| crystal | case | method | remark | O K-edge XANES peak height (absolute cross section, peak 1 of 4) [Mb] | σ_peak (O K-edge, 2nd of 4 peaks) [Mb] | O K-edge absorption cross section at the 3rd of 4 peaks [Mb] | σ_peak (O K-edge, peak 4 of 4) [Mb] |
|---|---|---|---|---|---|---|---|
| amorphous InGaZnO₄ | O atom (neighbours Ga at 1.83 Å (which has 4 O), Ga at 1.89 Å (4 O), In at 2.16 Å (6 O)), undefected host, quenched structure no. 5, broadening width 1 eV, energies corrected to reproduce the experimental peak in ZnO | r²SCAN with a full core hole | not checked against measurements; a learned potential made the glass | 1.00 | 0.97 | 0.85 | 0.34 |